1. the reaction Al(CH3CH(CH2)CH3)2(Cp)* → Al(CH3CH(CH2)CH3)2* + (Cp)* on Al-terminated RuAl(100): r2SCAN+rVV10//rev-vdW-DF2 (remark: the same calculation in rev-vdW-DF2 missed its lab check; an adsorbate's ring lies on the surface, and has nearly left its metal; no saddle, and the path may rise further) energy of the proposed path's top above the adsorbed reactant 0.19 eV
2. RhCl(PF3)2(a) → Rh(PF3)2(a) + Cl(a) on the Rh(211) surface with a preadsorbed silicon density of 4.5 atoms/nm², 1.78 nm² cell: RPBE//rev-vdW-DF2 (remark: a bond is so stretched that an adsorbate may be little more than its pieces; it may split as it lands; the barrier may be far too high, as the path may not begin at the reactant's lowest pose; the barrier may be far too high, as the top wasn't joined to the reactant; no saddle, as the path falls straight to the products) energy of the proposed path's top above the adsorbed reactant 0.34 eV
3. decomposition of adsorbed Mo(CH2CHCHCH2)3 to adsorbed Mo(CH2CHCHCH2)2 and adsorbed CH2CHCHCH2 on the Mo(110) surface: rev-vdW-DF2 (remark: this method missed its lab check; the barrier may be far too high, as the path may not begin at the reactant's lowest pose; no saddle, as the path falls straight to the products) energy of the proposed path's top above the adsorbed reactant 1.33 eV
4. surface reaction RhCl(CO)2(ads) → Rh(CO)2(ads) + Cl(ads) on Al/Rh-terminated RhAl(110) initially covered with CH3 at 5.9 per nm², 1.01 nm² cell: rev-vdW-DF2 (remark: this method missed its lab check on clean surfaces' barriers; it may split as it lands; no saddle, as the path falls straight to the products; the top lies below the separated reactants or products) energy of the proposed path's top above the adsorbed reactant -0.09 eV
5. the reaction Cu(CH3C(O)CHC(CH2)O)* → Cu* + CH3C(O)CHC(CH2)O* on Al/Cu-terminated θ-CuAl2(101): r2SCAN+rVV10//rev-vdW-DF2 (remark: the same calculation in rev-vdW-DF2 missed its lab check; no saddle, as the path falls straight to the products; the top lies below the separated reactants or products) energy of the proposed path's top above the adsorbed reactant -0.02 eV
6. reaction Ti(N(CH3)2)3(Cp)* → Ti(cyclo[CCHCHCHCH])(N(CH3)2)3* + H* on Si-terminated C54-TiSi2(111) precovered with 3.3 N(CH3)2 per nm², 1.82 nm² cell: optB88-vdW//rev-vdW-DF2 (remark: the same calculation in rev-vdW-DF2 missed its lab check on clean surfaces' barriers; the barrier may be far too high, as the top wasn't joined to the reactant; no saddle, as the path falls straight to the products) energy of the proposed path's top above the adsorbed reactant 1.87 eV, energy of the proposed path's top relative to the gas-phase reactant 0.91 eV
7. reaction Al(acac)I2* → Al(acac)I* + I* on Al-terminated Ni2Al3(10-11), acac: acetylacetonate: rev-vdW-DF2 (remark: this method missed its lab check; no saddle, as the path falls straight to the products) energy of the proposed path's top above the adsorbed reactant 0.03 eV, energy of the proposed path's top relative to the gas-phase reactant -2.87 eV